Formula; Method; Result
Al0.375Ga0.625As0.3125P0.375Sb0.3125/Mg0.875Hg0.125S heterojunction, pseudomorphic on Ge(110); HSE06 + SOC; "band offset VBM(Al0.375Ga0.625As0.3125P0.375Sb0.3125) − VBM(Hg0.125Mg0.875S) 2.28 eV; calculated energy gap of Al0.375Ga0.625As0.3125P0.375Sb0.3125 1.39 eV; calculated energy gap of Mg0.875Hg0.125S 3.42 eV"
ML MoTe2 contacted by Hf(0001); r2SCAN+rVV10; "ideal work of separation (unrelaxed) 1.54 J/m²; height of the monolayer above the substrate surface 2.67 Å; WF of the contact 4.55 eV; shift of the vacuum level caused by the 2D overlayer -0.279 eV"